Calculated properties

Formula	Space group	System	Functional	Result
trigonal cesium indium iodide (CsInI2)	P-3m1	(10-10) surface plane, 4.5 Å thick	PBE	nearest-neighbor distance averaged over all atoms 3.505 angstrom; film thickness t from the outermost nuclear positions 2.115 angstrom; minimum nearest-neighbour distance 3.427 angstrom
orthorhombic intermetallic Lu3Pt3InSn2	Amm2	-	r2SCAN	N(E) within ~0.4 eV of E_F 0.389 states/eV per atom; mixing energy relative to LuPtSn and LuPtIn in the P-62m structure -0.463 meV per atom